With r²SCAN+rVV10, we obtain for a loss peak (mostly the Ge-H stretch of GeH bonded to Ge and two Si) in the infrared difference spectrum (after less before, reacting groups only, field normal to the surface, 20 cm-1 line width) of the step H* + H* → H2(g) (at two bonded surface atoms (Ge-H and Ge-H)) on Si(110) with a chemisorbed hydrogen overlayer (1.3 nm² cell) (remark: not checked against measurements; this method's intensities are noisy on Si and Ge, and weak ones by twofold or more; the product may have lower forms) an infrared intensity lost (per cell, as that of one line of the same height) of 31 km/mol. With r²SCAN+rVV10, we obtain for a loss peak (mostly the O-H stretch of OH bonded to Si) in the infrared difference spectrum (after less before, reacting groups only, field normal to the surface, 20 cm-1 line width) of the step O-H* + SiMe3Cl → O-SiMe3* + HCl on amorphous SiO2 with 4.1 OH per nm² (1.5 nm² cell) (remark: not checked against measurements; one small patch, and a learned potential made the glass; the product may have lower forms) an infrared intensity lost (per cell, as that of one line of the same height) of 110 km/mol.